Task: estimate the r²SCAN result for trigonal platinum dibismuthide [P31m].
Answer: G 17 GPa and E-modulus 45 GPa

Q: What does r²SCAN give for monoclinic Co1 Ru1 Sb4 [C2/m]?
A: The Fermi-level density of states normalized to its average on the emptier side is 0.17 and the average electronic DOS on the emptier side of E_F is 0.40 per eV per atom.

Q: What does r²SCAN give for Mg3Zn7Te10 [P-4m2]?
A: The magnetic moment is 0.00 μ_B/atom.

Q: What does PBEsol+DMFT at 600 K with a fixed double counting give for trigonal Ni1 S2 Ti1 [P-3m1] (double counting: fixed, kelvin: 600)?
A: The magnetic-ion contribution to the states at the poorer edge of the DMFT gap (0 if there is no gap or a wide band sets it) is 0.0 %.

Q: What does r²SCAN give for CrO(OH) [Pmn21]?
A: The D_calc is 4.53 g/cm³, the energy relative to competing phases is -8 meV atom⁻¹ and the atomization energy per atom is 4.81 eV/atom.
Experiment gives CrO(OH) (bracewellite, Pnma) a density of 4.286 g/cm³ (X-ray density).

Task: estimate the r²SCAN result for scheelite-type sodium pertechnetate.
Answer: D_calc 3.74 g/cm³, energy relative to competing phases -143 meV atom⁻¹ and atomization energy per atom 4.89 eV/atom

Q: What does r²SCAN give for tetragonal Ga3 V2 [P4/m]?
A: The bulk modulus B is 147 GPa.

Q: What does r2SCAN+rVV10 give for MgAl2Te4 [P-42m]?
A: The magnetic moment is 0.00 μ_B/atom.

Q: What does r²SCAN give for triclinic Co4 Ge2 P7 S3 [P1]?
A: The volume per atom is 15.0 Å³ per atom.

Task: estimate the HSE result for α-quartz germanium dioxide [P3121].
Answer: calculated E_g^dir 5.53 eV
In experiments on it, the band gap is 6.6 eV (hexagonal, quartz type).

Q: What does r2SCAN+rVV10 give for trigonal As2 Mo4 S11 [P3]?
A: The ΔH_f is -0.71 eV/atom.

Q: What does r²SCAN give for hexagonal Al3 Co1 Gd3 Ge2 [P-62m]?
A: The calculated electronic band gap is 0.00 eV.

Task: estimate the GGA-PBE result for enargite-type copper selenophosphate.
Answer: D_calc 5.29 g/cm³, energy relative to competing phases -25 meV atom⁻¹, atomization energy per atom 3.21 eV/atom and N(E_F) 0.01 per eV per atom

Q: What does r²SCAN give for Ni5In3 [Cmcm]?
A: The magnetic moment is 0.00 μ_B/atom.

Task: estimate the DD-r2SCANH with spin-orbit coupling result for Li2MgZrO4 [I-4m2].
Answer: calculated electronic band gap 6.02 eV

Q: What does r²SCAN give for orthorhombic B2 Ba1 Ru2 [Fddd]?
A: The D_calc is 7.51 g/cm³, the atomization energy per atom is 5.65 eV/atom and the N(E_F) is 0.36 per eV per atom.

Q: What does the learned potential PET-OMATPES, at its own relaxed structure and not DFT's give for NiIn2GaO6 [P-6m2]?
A: The mean atomic volume of the MLFF-optimized structure is 11.34 Å³ per atom, the MLFF-predicted E_form after MLFF relaxation is -1.652 eV/atom and the ML-potential decomposition energy (negative if stable, all structures relaxed with the same potential) is 45 meV atom⁻¹.

Q: What does r²SCAN give for Cs2Cu3CdSe4 [P-4m2]?
A: The volume per atom is 25.8 Å³ per atom.

Task: estimate the r²SCAN result for orthorhombic Sr2SiO4 (strontium orthosilicate) [Fddd] (nonmagnetic calculation).
Answer: bulk modulus B 92 GPa

Q: What does r²SCAN give for tetragonal Ba1 Ga2 Pt2 [I4/mmm] (nonmagnetic calculation)?
A: The calculated electronic band gap is 0.00 eV.

Task: estimate the r²SCAN result for cubic Fe1 Ir3 [Pm-3m].
Answer: ΔH_f -0.08 eV/atom

Q: What does r2SCAN+rVV10 give for tetragonal TiOF (titanium(III) oxyfluoride) [P4/mmm] (remark: the magnetic order is undecided)?
A: The maximum magnetic moment on an individual atom is 0.22 μB, the magnetisation μ_0M is 0.00 T, the magnitude of the spin polarization at the Fermi level is 0.0 % and the E(lowest non-FM order) − E(FM) is -2.5 meV per magnetic atom.

Task: estimate the r2SCANh result for rhombohedral Cd2 Lu1 O6 Ta1 [R3].
Answer: calculated E_g^dir 4.46 eV and D_calc 8.60 g/cm³

Task: estimate the GGA-PBE result for LaLuS3 [Cmcm].
Answer: D_calc 5.73 g/cm³ and atomization energy per atom 5.65 eV/atom

Task: estimate the HSE result for monoclinic As1 Br2 H1 [P21/c].
Answer: calculated electronic band gap 3.36 eV

Q: What does an optimally tuned hybrid (PBE-based, with a spin-orbit correction) give for orthorhombic Li4PbO4 (lithium orthoplumbate) [Cmcm]?
A: The min. direct gap minus E_g (optimally tuned hybrid DFT) is 0.00 eV.

Q: What does r2SCAN+rVV10 give for tetragonal Ag2 Br3 K1 [P-4m2]?
A: The volume per atom is 29.4 Å³ per atom.

Q: What does HSE give for rhombohedral Cl3 Po6 Rh1 [R-3c]?
A: The calculated electronic band gap is 1.02 eV.

Q: What does r²SCAN give for monoclinic F7 K1 Mo2 [P2/m]?
A: The magnetic moment is 0.00 μ_B/atom.

Task: estimate the r2SCAN+rVV10 result for Cs2NaGaBr6 [Fm-3m].
Answer: D_calc 4.38 g/cm³, energy relative to competing phases 39 meV atom⁻¹ and atomization energy per atom 3.04 eV/atom

Q: What does a learned potential, at 300 K with vibrations, on a structure that the potential relaxed and DFT didn't give for LaCrTeO6 [P-31c]?
A: The finite-temperature volume V at room temperature (MLIP, vibrations included) is 13.30 Å³ per atom.

Q: What does r²SCAN give for trigonal LiBaPO4 (lithium barium phosphate) [P31c]?
A: The ΔH_f is -2.93 eV/atom.